First-principles data

1. InGaZnO₄ quenched into the amorphous state at 3 K ps⁻¹, O atom (bonded to 3 In and 1 Zn; 2.59 Å from the defect) at an O vacancy holding two H (charge +2; as one H on metal and a hydroxyl; the missing O was bonded to 2 In and 1 Zn; nearest metals In at 2.1 Å, Zn at 2.1 Å, In at 2.2 Å, Ga at 2.9 Å and Zn at 3.4 Å): DFT (r2SCAN) (remark: not checked against measurements; a learned potential made the glass; without the cell's charged background, about 0.2 eV higher per unit of positive charge; with the core hole its sign may differ) initial-state O 1s binding energy relative to the average for oxygen in the defect-free film -0.16 eV, initial-state O 1s core-level binding energy shift relative to the same atom in the defect-free structure 0.17 eV